Q: What does transition-state theory on optB88-vdW//r²SCAN+rVV10 give for the reaction Hf(NMe2)4 → Hf(NMe2)3* + NMe2* (Hf(NMe2)4 = tetrakis(dimethylamido)hafnium) at a full inhibitor layer of 1,3-dimethylimidazol-2-ylidene (bound by IMe → C5H7N2* + ½ H2; 3.4 per nm²) on Cu(111) (clean surface) (at a gas pressure of 10 Pa, in a 1.48 nm² simulation cell) (remark: not checked against measurements; from a constrained structure, not a true saddle; the final products' energy is unknown; the inhibitors move aside, over an unknown barrier; with estimated vibrations)?
A: The lg(r_net / s⁻¹) per site, competing pathways excluded, T = 150 °C is -41.2, the lg(r_net / s⁻¹) per site, competing pathways excluded, T = 250 °C is -34.4 and the lg(r_net / s⁻¹) per site, competing pathways excluded, T = 350 °C is -29.7.

Task: estimate the transition-state theory on rev-vdW-DF2//r²SCAN+rVV10 result for the reaction O-H* + Mo(NtBu)2(NMe2)2 → O-Mo(NtBu)(NHtBu)(NMe2)2* (Mo(NtBu)2(NMe2)2 = bis(tert-butylimido)bis(dimethylamido)molybdenum) on methylated amorphous SiO2 as a model for SiOCH, with 2.8 Si–CH3 nm⁻² and 1.4 OH nm⁻² (at a gas pressure of 10 Pa, in a 1.45 nm² simulation cell) (remark: this method missed its lab check on sticking probabilities; one patch of a glass that a learned potential made; the product can fall back, so it assumes a further step that takes 1 s; the slab may have a lower form; with estimated vibrations).
Answer: lg(r_net / s⁻¹) per site, competing pathways excluded, T = 150 °C -4.1, lg(r_net / s⁻¹) per site, competing pathways excluded, T = 250 °C -6.6, lg(r_net / s⁻¹) per site, competing pathways excluded, T = 350 °C -8.4 and lg(r_net / s⁻¹) per site, competing pathways excluded, T = 450 °C -9.6

Q: What does transition-state theory on optB88-vdW//r²SCAN+rVV10 give for the reaction BuSH → SBu* + H* (by S-H scission, on the surface's metal atoms; BuSH = butanethiol) on (2×1)-O/W(110) with 1/2 ML of O at 3-fold sites (at a gas pressure of 10 Pa, in a 1.13 nm² simulation cell) (remark: r2SCAN+rVV10 missed its lab check on sticking probabilities)?
A: The lg(r_net / s⁻¹) per site, competing pathways excluded, T = 150 °C is 4.4, the lg(r_net / s⁻¹) per site, competing pathways excluded, T = 250 °C is 4.4, the lg(r_net / s⁻¹) per site, competing pathways excluded, T = 350 °C is 4.3 and the lg(r_net / s⁻¹) per site, competing pathways excluded, T = 450 °C is 4.3.

Task: estimate the transition-state theory on optB88-vdW//r²SCAN+rVV10 result for the reaction HfCl4 → HfCl3* + Cl* at a full inhibitor layer of benzenethiol (bound by PhSH + OH* → C6H5S* + H2O; 4.2 per nm²) on amorphous HfO2 film surface with an areal OH density of 6.7/nm² (at a gas pressure of 10 Pa, in a 1.19 nm² simulation cell) (remark: not checked against measurements; one patch of a glass that a learned potential made; the product can fall back, so it assumes a further step that takes 1 s; with estimated vibrations).
Answer: lg(r_net / s⁻¹) per site, competing pathways excluded, T = 150 °C -15.8, lg(r_net / s⁻¹) per site, competing pathways excluded, T = 250 °C -15.3 and lg(r_net / s⁻¹) per site, competing pathways excluded, T = 350 °C -15.0

Q: What does transition-state theory on ωB97M-V//r²SCAN+rVV10 give for the reaction [C6H5S]* + Ru(tmm)(CO)3 → [C6H5S]Ru(tmm)(CO)2* + CO (Ru(tmm)(CO)3 = tricarbonyl(trimethylenemethane)ruthenium) at a full inhibitor layer of benzenethiol (bound by PhSH + NH2* → C6H5S* + NH3; 3.4 per nm²) on amorphous Si3N4 with 4.3 NH2 and 4.3 NH per nm² (1.16 nm² cell, gas at 10 Pa) (remark: not checked against measurements; a higher saddle may lie on the way; an unconfirmed saddle; its edge-sharing tetrahedra may be unusually reactive; one patch of a glass that a learned potential made; the slab has a lower form; with estimated vibrations)?
A: The lg(r_net / s⁻¹) per site, competing pathways excluded, T = 150 °C is -30.0, the lg(r_net / s⁻¹) per site, competing pathways excluded, T = 250 °C is -24.3 and the lg(r_net / s⁻¹) per site, competing pathways excluded, T = 350 °C is -20.4.

Q: What does transition-state theory on rev-vdW-DF2//r²SCAN+rVV10 give for the reaction MoF6 → MoF5* + F* at a full inhibitor layer of ethanol (bound by EtOH + OH* → C2H5O* + H2O; 5.4 per nm²), less one molecule per cell, on amorphous Al2O3 film surface with an areal OH density of 7.2/nm² (at a gas pressure of 10 Pa, in a 1.11 nm² simulation cell) (remark: not checked against measurements; one patch of a glass that a learned potential made; other bonds change too; the product can fall back, so it assumes a further step that takes 1 s; the slab has a lower form; with estimated vibrations)?
A: The lg(r_net / s⁻¹) per site, competing pathways excluded, T = 250 °C is -9.5, the lg(r_net / s⁻¹) per site, competing pathways excluded, T = 400 °C is -8.1 and the lg(r_net / s⁻¹) per site, competing pathways excluded, T = 550 °C is -8.7.

Q: What does transition-state theory on ωB97M-V//r²SCAN+rVV10 give for the reaction Mo(CO)6 → Mo(CO)5* + CO on Si(100)-(2×1), with one OH and one H on each dimer, and every OH on the same side of the row (1.18 nm² cell, gas at 10 Pa) (remark: r2SCAN+rVV10 missed its lab check on sticking probabilities)?
A: The lg(r_net / s⁻¹) per site, competing pathways excluded, T = 150 °C is -11.0, the lg(r_net / s⁻¹) per site, competing pathways excluded, T = 250 °C is -9.0, the lg(r_net / s⁻¹) per site, competing pathways excluded, T = 350 °C is -7.6 and the lg(r_net / s⁻¹) per site, competing pathways excluded, T = 450 °C is -6.5.

Q: What does transition-state theory on optB88-vdW//r²SCAN+rVV10 give for the reaction Ti(NMe2)4 → C8H23N4Ti* + H* (by C-H scission; Ti(NMe2)4 = tetrakis(dimethylamido)titanium) at a full inhibitor layer of (dimethylamino)trimethylsilane (bound by SiMe3(NMe2) → SiC5H14N* + ½ H2; 1.9 per nm²) on Ru(0001) (clean surface) (at a gas pressure of 10 Pa, in a 1.57 nm² simulation cell) (remark: not checked against measurements; assumes that the H is carried off; the inhibitors move aside, over an unknown barrier; with estimated vibrations)?
A: The lg(r_net / s⁻¹) per site, competing pathways excluded, T = 150 °C is -12.8, the lg(r_net / s⁻¹) per site, competing pathways excluded, T = 250 °C is -11.7 and the lg(r_net / s⁻¹) per site, competing pathways excluded, T = 350 °C is -10.9.

Q: What does transition-state theory on ωB97M-V//r²SCAN+rVV10 give for the reaction Ge-H* + Si2H6 → Ge-SiH2(SiH3)* + H2 on dimerized (100) face of Si0.5Ge0.5 (2×1 reconstruction, every dimer atom singly H-terminated) (at a gas pressure of 10 Pa, in a 1.22 nm² simulation cell) (remark: r2SCAN+rVV10 missed its lab check on sticking probabilities; one random arrangement of the alloy)?
A: The lg(r_net / s⁻¹) per site, competing pathways excluded, T = 150 °C is -21.1, the lg(r_net / s⁻¹) per site, competing pathways excluded, T = 250 °C is -16.9, the lg(r_net / s⁻¹) per site, competing pathways excluded, T = 350 °C is -14.1 and the lg(r_net / s⁻¹) per site, competing pathways excluded, T = 450 °C is -12.0.

Task: estimate the transition-state theory on optB88-vdW//r²SCAN+rVV10 result for the reaction O-H* + MoCl5 → O-MoCl4* + HCl on amorphous Ta2O5 film surface with an areal OH density of 4.7/nm² (at a gas pressure of 10 Pa, in a 1.27 nm² simulation cell) (remark: r2SCAN+rVV10 missed its lab check on sticking probabilities; a higher saddle may lie on the way; includes a surface proton's move; one patch of a glass that a learned potential made; other bonds change too; the slab has a lower form; with estimated vibrations).
Answer: lg(r_net / s⁻¹) per site, competing pathways excluded, T = 150 °C 4.2, lg(r_net / s⁻¹) per site, competing pathways excluded, T = 250 °C 4.1, lg(r_net / s⁻¹) per site, competing pathways excluded, T = 350 °C 4.1 and lg(r_net / s⁻¹) per site, competing pathways excluded, T = 450 °C 4.1

Q: What does transition-state theory on rev-vdW-DF2//r²SCAN+rVV10 give for the reaction [C5H4N]* + Ru(tmm)(CO)3 → [C5H4N]Ru(tmm)(CO)2* + CO (Ru(tmm)(CO)3 = tricarbonyl(trimethylenemethane)ruthenium) at a full inhibitor layer of pyridine (bound by pyridine → C5H4N* + ½ H2; 4.5 per nm²) on pristine TiN(100) (at a gas pressure of 10 Pa, in a 1.78 nm² simulation cell) (remark: not checked against measurements; from a constrained structure, not a true saddle; its electronic state is in doubt; the final products' energy is unknown; with estimated vibrations)?
A: The lg(r_net / s⁻¹) per site, competing pathways excluded, T = 150 °C is -80.0, the lg(r_net / s⁻¹) per site, competing pathways excluded, T = 250 °C is -65.2 and the lg(r_net / s⁻¹) per site, competing pathways excluded, T = 350 °C is -55.1.